gaseous LaCl3(thf), name: trichloro(tetrahydrofuran)lanthanum by ωB97X-D3(BJ) -> maximum Cl-La-O angle 101 degrees